Q: What does DFT-r2SCAN give for an O vacancy with added H near the interface of monoclinic HfO2(001) on amorphous SiO2 (0.5 Å into the monoclinic HfO2 from interface 2) (remark: one site in one model; includes a wider rearrangement of the stack; the passivant doesn't stay bonded at the defect; its depth differs with its charge; not checked against measurements)?
A: The binding energy (positive if bound) relative to interstitial H 3.2 Å into the amorphous SiO2 (Fermi level at the VBM of monoclinic HfO2) is -0.56 eV.